[DFT (PBEsol)] tetragonal Br2Cl4Cs2Te (space group I4/mmm): bulk modulus K = 11 GPa
[DFT (PBEsol)] rhombohedral La-Zr-Zn compound La2Zr3Zn2 (space group R3m): bulk modulus K = 66 GPa
[DFT (PBEsol)] monoclinic barium strontium calcium telluride (Ba2SrCaTe4) (space group P2/m): bulk modulus K = 35 GPa
[MACE-MPA-0 (machine-learned potential)] tetragonal Ta-Ru-Co compound TaRuCo2 (space group I4/mmm): bulk modulus K = 232 GPa
[r2SCAN meta-GGA] TaCrP (space group P-62m): bulk modulus K = 274 GPa
[PET-MAD-S 1.6 (machine-learned potential)] orthorhombic Sr-Mg-La compound SrMg6La5 (space group Immm): bulk modulus K = 30 GPa
[PET-OMAD-S (machine-learned potential)] rhombohedral AsAuCs5P (space group R3m): bulk modulus K = 18 GPa
[r2SCAN meta-GGA] monoclinic Br2HSr (space group Pm): bulk modulus K = 22 GPa
[DFT (PBEsol)] MoRh6Ga (space group P4/mmm): bulk modulus K = 274 GPa
[SevenNet-l3i5 (machine-learned potential)] tetragonal yttrium iron boride (YFeB) (space group P4/nmm): bulk modulus K = 77 GPa
[HSE06 hybrid DFT] tetragonal Mg-Sc-Ag compound Mg2Sc3Ag (space group P4/mmm): bulk modulus K = 60 GPa
[MACE-MPA-0 (machine-learned potential)] tetragonal Ru-Rh-Pd compound RuRh2Pd (space group P4/mmm): bulk modulus K = 248 GPa
[MACE-MPA-0 (machine-learned potential)] InGaAl8N4P6 (space group Cm): bulk modulus K = 95 GPa
[PET-OMat-S (machine-learned potential)] Co7Pt (space group Fm-3m): bulk modulus K = 173 GPa
[HSE06 hybrid DFT] rhombohedral barium platinum sulfide (Ba8Pt3S) (space group R-3m): bulk modulus K = 15 GPa
[PET-OMat-S (machine-learned potential)] tetragonal Pb4SSe4Sn (space group I4/m): bulk modulus K = 46 GPa
[DFT (PBEsol)] monoclinic Hf-Nb-In compound Hf5Nb3In4 (space group Cm) (remark: doubtful: it relaxed to a cell whose proportions differ from the given one's by over 8%): bulk modulus K = 127 GPa
[DFT (PBEsol)] KMg2Cd2As3 (space group R-3m): bulk modulus K = 38 GPa
[PET-OMat-S (machine-learned potential)] orthorhombic Mn-Fe-Co-Pd compound Mn2Fe4CoPd5 (space group Pmm2) (remark: not the ground state): bulk modulus K = 121 GPa
[r2SCAN meta-GGA] monoclinic Br2CN2Pb2 (space group C2/m): bulk modulus K = 32 GPa
[DFT (PBEsol)] trigonal AsGa2In2N3 (space group P3m1): bulk modulus K = 116 GPa
[PET-OMat-S (machine-learned potential)] Pd3Au2AgSn6 (space group C2/m): bulk modulus K = 75 GPa
[PET-OMAD-S (machine-learned potential)] tetragonal Pd-Ag-Zn compound Pd5Ag4Zn (space group P4/mmm): bulk modulus K = 146 GPa
[DFT (PBEsol)] TaVGe (space group P-62m): bulk modulus K = 201 GPa